Task: estimate the r2SCAN result for Pt substituting for Ni (site 3 of 3) in CoNi4O8 [C2/m] (1 in 8) (remark: doubtful: two programs disagree under PBEsol).
Answer: density of states N(E) averaged over approximately EF ± 0.4 eV 0.319 states/eV per atom, electron spin polarization in an energy window around EF 54.36 %, total magnetization of the cell 6.001 Bohr magnetons and maximum site-projected spin moment 1.491 Bohr magnetons

Q: What does r2SCAN give for the (11-20) surface plane of Cu2NiBa [R-3m] (6.2 Å thick layer)?
A: The electron work function is 3.06 eV.